Formula & Symmetry & Theory & Bulk elastic modulus [GPa] \\
\hline
IrNi5 & Cmmm & DFT (PBEsol) & 242 \\